Simulation summary

According to r²SCAN+rVV10, K3OI(110) on an InSe(0001) [P6_3/mmc] substrate has an interfacial work of separation of 0.277 J/m2, a shortest interatomic distance across the interface of 3.15 angstrom and an interfacial dipole of -2.53 eV.
At the r²SCAN+rVV10 level, the chalcopyrite BeGeAs2 (112) surface (remark: may be polar) shows a surface formation energy of 1.2 J/m2.
According to HSE06 + SOC, the interface of Al0.9375Ga0.0625As with In0.5Al0.5As0.375P0.625, strained to Al0.75Ga0.25As (001) has an electron barrier from the first layer into the second layer of 0.0777 eV, a hole barrier from the first layer into the second layer of -0.0464 eV, a calculated band gap Eg of the first layer of 1.99 eV and a calculated band gap Eg of the second layer of 2.02 eV.
At the r²SCAN+rVV10 level, Ag(111) on a BaNiO3(10-10) substrate (remark: this method failed a lab check: work of separation) shows an interfacial work of separation of 0.556 J/m2.
At the r²SCAN+rVV10 level, Al(111) on a Nb3Pt(111) substrate shows an interfacial work of separation of 4.14 J/m2, a shortest interatomic distance across the interface of 2.58 angstrom and a work function of the film minus that of the substrate of 0.0308 eV.
At the r²SCAN+rVV10 level, I4/mmm BaO2(001) on Cmcm Ta3N5(110) shows an interfacial work of separation of 0.685 J/m2, a shortest interatomic distance across the interface of 1.82 angstrom and an interfacial dipole of -1.35 eV.
At the r²SCAN+rVV10 level, Fm-3m VN(100) on F-43m ScPtSb(110), fit 2 (remark: this method failed a lab check: work of separation) shows an interfacial work of separation of 1.38 J/m2.
According to r²SCAN+rVV10, Sr4P2O(001) on a CaO(100) substrate has an interfacial work of separation of 0.636 J/m2, a shortest interatomic distance across the interface of 2.55 angstrom and an interfacial dipole of 1.07 eV.
According to r²SCAN+rVV10, GeSe monolayer on an Al(100) electrode has an unrelaxed W_sep of 0.688 J/m2, an interface distance d of 2.80 angstrom, a work function Φ of the contact of 4.41 eV and a vacuum level change (sheet-covered minus bare surface) of -0.0898 eV.
At the r²SCAN level, Ni8SiP2 (P-3, #147) shows a total magnetic moment per atom of 0.0 μB per atom.
According to r²SCAN+rVV10, CuTe(001) on a Bi2GeO5(100) substrate, coincidence cell 2 (remark: this method failed a lab check: work of separation) has an interfacial work of separation of 0.292 J/m2.
At the r²SCAN level, a stack with a mixed oxide of neodymium (50%) and tantalum (50%) between amorphous SiO2 and amorphous HfO2 (remark: a learned potential made the glass) shows a shift in threshold voltage of -0.297 V, an added stack thickness Δt of 2.94 angstrom and an energy relative to the crystalline oxide, normalised per cation of -0.227 eV.
According to r²SCAN+rVV10, Pm-3m CsBr(100) on F-43m InP(100), fit 2 has a shortest interatomic distance across the interface of 2.84 angstrom.
At the r²SCAN+rVV10 level, BaMg2As2(0001) on an Ag2SO4(001) substrate shows an interfacial work of separation of 1.24 J/m2, a shortest interatomic distance across the interface of 1.99 angstrom and an interfacial dipole of -1.24 eV.
According to r²SCAN+rVV10, trigonal Pr2O3(0001) on a CuGaSe2(101) substrate has an interfacial work of separation of 0.735 J/m2, a shortest interatomic distance across the interface of 1.92 angstrom and an interfacial dipole of -0.649 eV.
According to r²SCAN+rVV10, VB(010) on a Ta3S2(010) substrate has an interfacial work of separation of 2.06 J/m2, a shortest interatomic distance across the interface of 2.26 angstrom and a work function of the film minus that of the substrate of -0.672 eV.